{"compound": "monoclinic ordered Hf0.75Zr0.25O2", "space_group": "Cc, no. 9", "method": "SevenNet-0+D3(BJ) (machine-learned potential)", "bulk modulus [GPa]": 192}
{"compound": "trigonal ThCu2P2", "space_group": "P-3m1, no. 164", "method": "MACE-MPA-0 (machine-learned potential)", "bulk modulus [GPa]": 99}
{"compound": "rhombohedral La4In3", "space_group": "R-3, no. 148", "method": "DFT-r2SCAN", "bulk modulus [GPa]": 44}
{"compound": "tetragonal Au5Zn4Ge", "space_group": "P4/mmm, no. 123", "method": "DFT-PBEsol", "bulk modulus [GPa]": 133}